DFT results

CoFe2Pt5 (space group I4/mmm) by BLYP → magnetic moment 1.22 μB per atom
Pd3Pt4Si (space group I4/mmm), +2.25% [110]/[001] shear strain by HSEsol → N(E) within ~0.2 eV of E_F 0.705 states/eV per atom, E_strain 1.810 meV per atom, shear component of the stress tensor 1.787 GPa
AgGa4InS3Se4Te (space group Cm) by DFT-PBEsol (remark: doubtful) → low-frequency dielectric constant 12.2
Ca2HfTaSb4 (space group P2/m) by DFT-PBEsol → enthalpy of formation -0.54 eV per atom
ordered Sn0.25Ge0.75Se (space group Pm) by evGW0@PBEsol → theoretical electronic band gap 1.10 eV
S5SeW3 (space group P3m1) by r²SCAN+D3(BJ) → enthalpy of formation -0.93 eV per atom
NaTe (space group P-1) by DFT-HSE06 → theoretical minimum direct band gap 1.369 eV
Ba2BO3Br (space group P321) by DFT-r2SCAN → cell volume per atom 25.0 A^3/atom